Calculated properties

ordered Cd0.2Zn0.8Te (R3m) by GGA-PBEsol -> bulk modulus B 48 GPa
Ti4NbC4 (I4/m) by GGA-PBEsol -> bulk modulus B 228 GPa
CuAu7Ag2 (C2) by PET-OMat-S (machine-learned potential) -> bulk modulus B 122 GPa
HfVPd2Si4 (P4/mmm) by PET-MAD-S 1.6 (machine-learned potential) -> bulk modulus B 163 GPa
chalcopyrite CdSiSb2 by GGA-PBEsol -> bulk modulus B 51 GPa
ZrTa2CN2 (I4mm) by PET-MAD-S 1.6 (machine-learned potential) -> bulk modulus B 244 GPa
TaNb2Ru3Ni3Cu3 (P-1) by GGA-PBEsol -> bulk modulus B 239 GPa
VMo (Pm-3m), 1/1 SL by PET-OMAD-S (machine-learned potential) -> bulk modulus B 215 GPa
Cu4Ge2SeSTe4 (Cm) by PET-OMAD-S (machine-learned potential) -> bulk modulus B 60 GPa
MgTa2S6 (C2/m) by r²SCAN -> bulk modulus B 26 GPa
Mg3Cu2Sn (P4/mmm) by PET-OMAD-S (machine-learned potential) -> bulk modulus B 58 GPa
LuZn2In (Fm-3m) by PET-OMat-S (machine-learned potential) -> bulk modulus B 67 GPa
V2Ru5Ir (Amm2) by PET-MAD-S 1.6 (machine-learned potential) -> bulk modulus B 234 GPa
K2AsOF5 (I4mm) by GGA-PBEsol -> bulk modulus B 19 GPa
K2Ga2S2TeSe (Pm) by GGA-PBEsol -> bulk modulus B 8 GPa
Na2MnSnCl6 (R3) by HISS -> bulk modulus B 30 GPa
BaEu4Li (P4/mmm) by r²SCAN -> bulk modulus B 12 GPa
Ba4SrN2S2 (C2/m) by HSE -> bulk modulus B 38 GPa
ordered Cs0.75K0.25Au (Pm-3m) by GGA-PBEsol -> bulk modulus B 11 GPa
BaSrZn (F-43m) by PET-MAD-S 1.6 (machine-learned potential) -> bulk modulus B 11 GPa
ScInTe2 (P63/mmc) by HSE -> bulk modulus B 34 GPa
Ag2InBSe4 (I-4) by PET-OMat-S (machine-learned potential) -> bulk modulus B 54 GPa
ordered WGe0.5Si1.5 (P4mm) by GGA-PBEsol -> bulk modulus B 221 GPa
InAu2Bi (Pmmn) by GGA-PBEsol -> bulk modulus B 89 GPa
HRhTe2 (Pmn21) by rVV10 -> bulk modulus B 30 GPa
AlB4N5 (Imm2) by GFN1-xTB (tight binding) -> bulk modulus B 298 GPa
CdZn5STe4Se (Cm) by Stillinger-Weber (force field) -> bulk modulus B 68 GPa
Ti4Pt4Ge3Si (Pmm2) by GGA-PBEsol -> bulk modulus B 170 GPa
Ba2Ca2Zn2Bi3As (Cm) by MACE-MPA-0+D3(BJ) (machine-learned potential) -> bulk modulus B 38 GPa
MgFeGa (I4mm) by HSE (remark: not the ground state; doubtful) -> bulk modulus B 57 GPa
Cd2MgSeTe2 (Cm) by GGA-PBEsol -> bulk modulus B 42 GPa
Sc6IrRu3Tl2 (I4mm) by PET-OMat-S (machine-learned potential) -> bulk modulus B 95 GPa